Simulation summary

When an inhibitor layer of (dimethylamino)trimethylsilane (bound by SiMe3(NMe2) + H* → SiC3H9* + C2H7N) on hydroxylated rutile SnO2(110), with 4.7 terminal OH and 4.7 bridging OH per nm² (1.29 nm² cell) is calculated with rev-vdW-DF2//r2SCAN+rVV10 (remark: r2SCAN+rVV10 missed its lab check on layers' densities and losses; this layer may not form), the reaction energy per added molecule from 0 to 0.8 per nm² is -0.69 eV, the reaction energy per added molecule from 0.8 to 1.6 per nm² is -0.75 eV, the reaction energy per added molecule from 1.6 to 2.3 per nm² is -0.83 eV and the reaction energy per added molecule from 2.3 to 3.1 per nm² is 0.63 eV.
We ran vdW-DF2 on HfBr4 adsorbed on bare W(110) (coverage 0.88 per nm², reacted: split into HfBr2 (on W) and 2 × Br (on W), 2 Br-Hf bonds opened) (remark: the same calculation in r2SCAN+rVV10 missed its lab check; other products may be lower) and found that its adsorption energy of the reacted state relative to the gas-phase molecule (negative if exothermic) is -2.00 eV.
When a C atom (in C2H6GaO; bonded to 2 H, C and Ga) of the adsorbed product of the step O-GaEt2* + H2O → O-GaEt(OH)* + C2H6 (earlier: GaEt3 binds at O-H and loses Et as C2H6) on hydroxylated (0001) slab of wurtzite ZnO (bridging OH: 5.6 nm⁻²) (coverage 0.92 per nm²) is calculated with HSE06 ΔSCF on r2SCAN+rVV10 geometries (remark: its lab check passed, but had no case like this; the slab has an unscreened polarization field; the slab's own field lowers the top's lines by roughly 0.2 eV against the substrate's; the product may have lower forms), the C 1s XPS peak position on a binding-energy scale zeroed at the adsorbate-free surface's vacuum level and calibrated with one measured line is 287.60 eV.
We ran optB88-vdW//rev-vdW-DF2 on the reaction RhCp(CO)2* → Rh(cyclo[CCHCHCHCH])(CO)2* + H* on Rh(111) precovered with 5.7 CO per nm² (1.57 nm² cell) (remark: this method puts whole depositions too far uphill) and found that its ΔE_rxn (species adsorbed separately) is -0.34 eV.
When a substitutional B impurity at the Si site in beta-silicon nitride (charge 0, spin 1/2, about Cs symmetry, nucleus: Si with 4 N at 1.72 to 1.81 Å, 1.81 Å from the atom with the most spin, mean of 2 alike) is calculated with HSE (remark: the isotropic part lacks core polarization), the isotropic hyperfine constant a(²⁹Si) is 27.2 MHz and the silicon-29 dipolar hyperfine coupling constant (A∥ − A_iso)/2 is 0.28 MHz.
We ran PBE0-D3(BJ)//ωB97X-D3(BJ) on the gas-phase dissociation Rh(C4H6) → Rh + 1,3-C4H6 (ligand: butadiene) (remark: not checked against measurements; a ground state's spin is unsure; an atom's spin-orbit lowering may be too small) and found that its BDE(0 K) is 2.04 eV.
When the bcc W(110) / one sheet of 2H-TaS2 / bcc W(110) junction (listed from the bottom up, matched at 11:8:11 surface cells, strained by up to 2%, each crystal's close-packed rows turned from the last one's by 11° then 11°, taking the sheet's zigzag rows) is calculated with rev-vdW-DF2 (remark: the same calculation in r2SCAN missed its lab check; an idealized interface), the work of adhesion (between the 2H-TaS2 and the upper W) is 1.82 J/m².
We ran LAK on r2SCAN geometries on an O atom (bonded to 2 In and 1 Ga; 3.05 Å from the defect) at interstitial H (charge -1; as H on metal; nearest metals Zn at 1.6 Å, In at 2.0 Å, In at 3.3 Å, Ga at 3.4 Å and In at 3.6 Å) in In-Ga-Zn oxide (amorphous, 2:2:1 metal atomic ratio) (remark: such values missed their lab check; a learned potential made the glass; usually not the lowest form at this charge; includes a lasting rearrangement of the glass) and found that its nuclear quadrupole coupling constant C_Q of ¹⁷O is 5.63 MHz.
We ran GGA-PBEsol on Ce-substituted Pca2₁ Hf0.5Zr0.5O2, 6.25% of cation sites ((001) film at +2% biaxial strain, one quasi-random Hf15Zr15Ce2O64 cell, uniform polarization reversal through the tetragonal structure) (remark: the same calculation in r2SCAN+rVV10 missed its lab check; the tetragonal structure is no minimum here, so the path may pass by others; real films switch at far lower fields) and found that its Ec,int from the path's maximum slope, forward direction is 10.0 MV/cm and its intrinsic coercive field for backward switching, from the steepest slope of the energy path is 10.7 MV/cm.
When an In atom (bonded to 5 O; 3.12 Å from the defect) at an O vacancy (charge +2; the missing O was bonded to 2 In and 2 Zn; nearest metals Zn at 2.3 Å, Zn at 3.1 Å, In at 3.1 Å and In at 3.2 Å) in low-density amorphous InGaZnO4 (5.24 g/cm³) is calculated with r²SCAN (remark: not checked against measurements; a learned potential made the glass; without the cell's charged background, about 0.2 eV higher per unit of positive charge; with the core hole its sign may differ), the initial-state In 1s core-level shift (CLS) from the mean In binding energy in the defect-free film is 0.73 eV and the initial-state ΔBE(In 1s) vs. the same atom without the defect is -0.38 eV.
When the reaction PH3(g) → PH2* + H* (dissociative adsorption) at the two atoms of the upper terrace's last dimer (bare Si and bare Si) on stepped Si(001)-(2×1) with rebonded SB steps, H-terminated except at the reaction site (4.73 nm² cell) is calculated with HSE06-D3(BJ)//r2SCAN+rVV10 with a ωB97M-V cluster correction (remark: not checked against measurements), the energy of adsorption before reaction, with negative values for bound states is -0.94 eV and the energy of the product relative to the separated reactants is -2.44 eV.
When GaN (wurtzite), Sc content 33.3% of all cation sites, Sc in alternate (0001) layers only (stress-free, Ga32Sc16N48 cell, uniform polarization reversal through the layered hexagonal structure) is calculated with HSE06 on r2SCAN+rVV10 geometries, the theoretical energy band gap (at the transition state) is 2.05 eV.
We ran rev-vdW-DF2 on CH3NCH2 adsorption on Si-terminated MnP-type RhSi(011), axes ordered b < a < c (remark: this method missed its lab check) and found that its adsorption energy (negative values indicate binding) is -1.48 eV and its energy of formation from CH4(g), NH3(g) and H2(g) is 1.63 eV.
When the reaction AsH3(g) → AsH2* + H* (dissociative adsorption) at two bonded surface atoms (bare Ge and bare Ge) on otherwise H-covered Ge(110) (1.36 nm² cell) is calculated with HSE06-D3(BJ)//r2SCAN+rVV10 (remark: not checked against measurements), the energy of adsorption before reaction, with negative values for bound states is -0.84 eV and the energy of the product relative to the separated reactants is -1.97 eV.
We ran transition-state theory on optB88-vdW//r2SCAN+rVV10 (no better than guessing on published processes) on the initial uptake of tricarbonyl(cycloheptatriene)molybdenum after the inhibitor (dimethylamino)trimethylsilane (100 Pa; a full layer wherever it stays) on bare W(110) versus amorphous Si3N4 with 4.3 NH2 and 4.3 NH per nm² (precursor at 10 Pa) (remark: r2SCAN+rVV10 missed its lab check on sticking probabilities; first steps on ideal surfaces, not a film's selectivity; one patch of a glass that a learned potential made; the slab has a lower form; this approach missed its lab check on selectivity; uptake on W(110) is rough) and found that its log10 of the uptake selectivity for W(110) over Si3N4 (ratio of rates) at 150 °C is -4.4, its log10 of the uptake selectivity for W(110) over Si3N4 (ratio of rates) at 250 °C is -4.1 and its log10 of the uptake selectivity for W(110) over Si3N4 (ratio of rates) at 350 °C is -3.9.
We ran r2SCAN+rVV10 on the band of the rock of CH3 bonded to N (mixed with the rock of CH3 bonded to C; the lower in wavenumber of 2 such; 4 modes per cell) at the reacting site before the step O-H* + O-Hf(NEtMe)3* → (O)2Hf(NEtMe)2* + HNEtMe (earlier: Hf(NEtMe)4 binds at O-H and loses NEtMe as HNEtMe) on amorphous SiO2 with 4.1 OH per nm² (1.5 nm² cell) (remark: such values missed their lab check in r2SCAN+rVV10; one small patch, and a learned potential made the glass) and found that its harmonic band position averaged over modes with intensities as weights is 1117 cm-1 and its harmonic freq. (deuterated, H → D) is 875 cm-1.
We ran r²SCAN on grain-boundary diffusion of Ta along the (10-11)[1-210] symmetric tilt boundary of hcp Ru (remark: this method missed its lab check) and found that its relative energy of substitutional Ta, referenced to the most stable Ta state there is 0.00 eV and its energy of the Ta_Ru–V_Ru pair relative to the most stable Ta state there is 1.94 eV.
When gaseous SnFBr3 (name: tribromofluorotin) is calculated with ωB97M-V//ωB97X-D3(BJ), the Br 4p AO contribution to the excess-electron MO (optimized anion) is 53 %, the Sn 5s AO contribution to the excess-electron MO (optimized anion) is 34 %, the Sn 5p AO contribution to the excess-electron MO (optimized anion) is 7 % and the r_rms (added-electron orbital, anion at its optimized geometry) is 2.5 angstrom.
When gaseous SiH2F (name: fluorosilyl radical) is calculated with binary-encounter-Bethe (BEB) theory on Hartree-Fock orbitals with an ωB97M-V threshold (remark: not checked against measurements), the total electron impact ionisation cross-section at 70 eV is 4.64 Å², the total electron impact ionisation cross-section at 100 eV is 4.55 Å², the total electron impact ionisation cross-section at 200 eV is 3.68 Å², the total electron impact ionisation cross-section at 500 eV is 2.21 Å² and the total electron impact ionisation cross-section at 1000 eV is 1.35 Å².
We ran r2SCAN+rVV10 on octylphosphonic acid adsorbed on amorphous Al2O3 with 7.2 OH per nm² (2.22 nm² cell) (remark: not checked against measurements; includes a surface proton's move; one patch of a glass that a learned potential made; the slab has a lower form) and found that its adsorption energy of the intact molecule, negative when bound is -2.93 eV.
We ran PBEsol on r2SCAN+rVV10 geometries on a free-standing (110) film of 2 cation layers cut from tetragonal (P42/nmc) ZrO2 (indexed on a 3.6 × 3.6 × 5.2 Å cell, in-plane lattice relaxed, with areas as cut, bare, held to its symmetry) (remark: not checked against measurements) and found that its ΔE_bulk of the parent phase relative to the m-phase (P21/c) is 78.7 meV per cation.
We ran harmonic transition-state theory on r2SCAN+rVV10//rev-vdW-DF2 on bond scission in SiH3SiH2* to give SiH3* and SiH2* on ZrSi2(021) with Si termination (axis convention c < a < b) (remark: the same calculation in rev-vdW-DF2 missed its lab check on barriers) and found that its log10 k_fwd (s⁻¹) at 200 °C is 7.7, its log10 k_fwd (s⁻¹) at 300 °C is 8.6, its log10 k_fwd (s⁻¹) at 400 °C is 9.2 and its 300 °C reverse rate constant per site at unit coverages, log10(k/s⁻¹) is 0.9.
We ran GGA-PBEsol on m-phase Hf0.5Zr0.5O2 (P21/c), Ge dopant at 6.25% of cation sites, non-charge-compensated O vacancies at 1.56% of O sites (stress-free, one quasi-random Hf15Zr15Ge2O63 cell) (remark: not checked against measurements) and found that its energy above the polar orthorhombic phase (Pca2_1) is -49.3 meV per formula unit.
We ran harmonic transition-state theory on optB88-vdW//rev-vdW-DF2 on the decomposition of surface-bound AlCl2 to surface-bound AlCl and chlorine adatom on Cu(111) (remark: the same calculation in rev-vdW-DF2 missed its lab check on barriers) and found that its log10 k_fwd (s⁻¹) at 200 °C is 8.9, its log10 k_fwd (s⁻¹) at 300 °C is 9.5, its log10 k_fwd (s⁻¹) at 400 °C is 10.0 and its 300 °C reverse rate constant per site at unit coverages, log10(k/s⁻¹) is 12.0.
We ran HISS on a substitutional H on an O site in amorphous indium zinc oxide (In/Zn = 1/1) (mean over sites, Fermi level at the conduction band minimum, against ½O2 and ½H2) (remark: a learned potential made the glass; not checked against measurements; some of its traps are shallow in r2SCAN, and may ionise in a larger cell) and found that its energy required to form the defect in charge state -1 is 4.76 eV.
When the aqueous cleavage of the Si-Si bond of Si(SiH3)(PH2)(OH)-SiH3 (a cluster model of silicon with phosphorus) by OH⁻ (3 further explicit waters, etchant at 1 mol/L, associative path) is calculated with ωB97M-V/C-PCM//B3LYP-D4 (remark: this method missed its lab check), the product-complex free energy at 25 °C, referenced to the free reactants is -108.3 kJ/mol.
We ran scalar-relativistic r2SCAN on an isolated neutral Be–Kr atom pair (lowest electronic state found, relative to the separate atoms) (remark: not checked against measurements) and found that its interaction potential at an internuclear distance of 2.4 Å is 0.675 eV, its interaction potential at an internuclear distance of 2.6 Å is 0.428 eV, its interaction potential at an internuclear distance of 2.8 Å is 0.265 eV, its interaction potential at an internuclear distance of 3 Å is 0.157 eV, its interaction potential at an internuclear distance of 3.25 Å is 0.076 eV and its interaction potential at an internuclear distance of 3.5 Å is 0.033 eV.
When magnesium-doped Hf0.5Zr0.5O2 in the polar Pca2_1 phase, Mg on 3.12% of cation sites with compensating V_O on 1.56% of O sites ((001) film at -3% biaxial strain, one quasi-random Zr16Hf15MgO63 cell) is calculated with r2SCAN+rVV10, the average Z*_Born(Mg) is 2.25 e, the average Z*_Born(Hf) is 5.22 e, the average Z*_Born(Zr) is 5.31 e and the average Z*_Born(O) is -2.63 e.
We ran r2SCAN+rVV10 on Mo(CO)6 on Ir(111) bearing a (2×2) quarter layer of O at fcc sites (coverage 0.98 per nm², intact) (remark: partly dissociated, with a bond stretched by over 18%; at best metastable, as a reacted form is lower in r2SCAN+rVV10; a bond of the surface opens) and found that its net QTAIM charge of the adsorbate is 0.85 e and its ΔWF on adsorption is -0.61 eV.
When an intermediate of the gas-phase ligand exchange WBr5 + BH3 → WHBr4 + BH2Br (doublet, with both the old and the new bonds) is calculated with ωB97X-D3(BJ), the S_rel (298 K, 1 bar, separated reactants as zero) is -156.1 J/(mol K), the additional inter-reactant W–B bond distance is 2.68 angstrom, the W-B MBO (additional reactant–reactant bond) is 0.21, the Hirshfeld partial charge summed over the first reactant's atoms is 0.17 e and the summed atomic spin populations Σρ_spin of the reactant 1 fragment is 1.00.
When P adatom on free-standing phosphorene is calculated with r2SCAN+rVV10, the thermodynamically stable charge state with the Fermi level at mid-gap is 0.00 e.
We ran ωB97M-V//ωB97X-D3(BJ) on the gas-phase dissociative ionization e⁻ + InCl2(NEt2) → InCl2 + NEt2⁺ (rearranged) + 2 e⁻ (remark: not checked against measurements) and found that its thermochemical onset at 0 K is 7.48 eV.